Computed values

Q: What does WC give for monoclinic Pd4SiGe3 (space group Pm)?
A: The calculated band gap is 0.00 eV.

Task: estimate the GGA-PBE result for tetragonal La2MnCoSi2 (space group P-4m2) (remark: doubtful: the average over energy may be far from the value at the Fermi level itself, and can even change the other way).
Answer: mean density of states in a window of roughly ±0.4 eV centred on E_F 0.839 states/eV per atom

Task: estimate the GGA-PBE result for CdHg2Zn3S6 (space group Cm).
Answer: directionally averaged hole effective mass (harmonic mean) 0.238 m_e

Q: What does GGA-PBEsol give for CaLa (space group P4/nmm) (2 + 2 superlattice)?
A: The ρ_calc is 3.974 g/cm3, the ⟨d_NN⟩ is 3.632 Å, the a-axis lattice constant is 3.717 Å, the unit-cell parameter c is 10.82 Å, the Ca–neighbour distance averaged over the 12 closest atoms is 3.814 Å and the La–neighbour distance averaged over the 12 closest atoms is 3.697 Å.

Q: What does LAK give for hexagonal cesium magnesium tribromide (space group P63/mmc)?
A: The calculated band gap is 5.09 eV.

Task: estimate the HSEsol result for a sheet of Al2SeS (parallel bilayer, Se-on-S stacking) (remark: doubtful).
Answer: electron affinity 4.02 eV

Task: estimate the rVV10 result for a sheet of GeGaSbTe4 (bilayer, 180° twist, Te on top of Ga).
Answer: mean density of states in a window of roughly ±0.2 eV centred on E_F 0.685 states/eV per atom and interlayer binding energy of the bilayer 0.438 J/m2

Task: estimate the r²SCAN result for tetragonal TiWO4 (space group P-421m) (superlattice period 2 + 2).
Answer: calculated band gap 0.00 eV